Computed values

Crystal & Symmetry & System & Theory & Remark & Work function Φ [eV] \\
\hline
(001)-oriented Ti3Nb2 surface & I4/mmm & thickness t = 14.5 Å & DFT-PBEsol & - & 3.4 \\
Pd2Sn3 & P63/mmc & (0001) surface, 6.5 Å film & DFT (LDA) & doubtful & 4.1 \\
Zn3In & - & (001) film, about 8 Å thick, with Pb for the outermost In & DFT (LDA) & - & 4.4 \\
(11-20)-oriented TaCrGaC surface & P-3m1 & thickness t = 7.5 Å & DFT-PBEsol & - & 4.0 \\
(010)-oriented Sr2CaGa2Ge2 surface & Immm & thickness t = 9.2 Å & DFT-r2SCAN & - & 3.4 \\
Ca4La2As3O2 & I4/mmm & (101) surface, 4.4 Å film & DFT (LDA) & - & 2.1 \\
Hf2Pt2S3Se5 & - & Br dopant on a S site (BrS) (site 1 of 3) in a sheet, site fraction 1/9 & DFT-HSE06 & doubtful & 4.9 \\
(10-10)-oriented HfNiAuAl surface & P-3m1 & thickness t = 7.3 Å & DFT-PBEsol & - & 4.2 \\
CaZnIn4 & - & thin film exposing the (110) face, ca. 13 Å thick, in the ordered crystal's own setting & HISS & - & 3.7 \\
CrAl12 & Im-3 & (001) surface, 11.2 Å film & DFT-PBEsol & - & 4.1 \\
(100)-oriented MoNi5 surface & Cmmm & thickness t = 3.6 Å & vdW-DF-C09 & - & 4.6 \\
(100)-oriented Pd5Sn surface & C2/m & thickness t = 12.4 Å & HSEsol & - & 4.8 \\
(10-10)-oriented PdNiSn2 surface & P-3m1 & thickness t = 3.5 Å & AM05 & doubtful & 4.2 \\
(001)-oriented Sc2NO surface & C2/c & thickness t = 6.7 Å & r2SCAN+D3(BJ) & - & 1.8 \\
Nb4MoGe3 & I4/mcm & (101) surface, 4.5 Å film & DFT-PBEsol & - & 4.4 \\
(11-20)-oriented BaLa2Co surface & R3m & thickness t = 6.1 Å & DFT-HSE06 & - & 2.3 \\